Mg12Pt10Zn3 (space group R3m), neutral Pt vacancy by r2SCAN -> net magnetic moment of the vacancy supercell relative to the pristine supercell 0.00 μ_B
Sc6Nb3C8 (space group P1) by r2SCAN -> E_form -0.69 eV/atom
Li2WO4(II) by r2SCAN -> total magnetic moment per atom 0.00 μB/atom
wurtz-kesterite Cu2ZnGeO4(010) surface by r2SCAN -> E_surf 0.68 J/m2